DFT results

isolated system of one neutral phosphorus atom and one neutral hafnium atom, lowest state found, referenced to the free atoms | scalar-relativistic Hartree-Fock (remark: not checked against measurements) | two-body interaction energy at 0.6 Å separation: 830.1 eV | two-body interaction energy at 0.7 Å separation: 489.9 eV | two-body interaction energy at 0.8 Å separation: 306.6 eV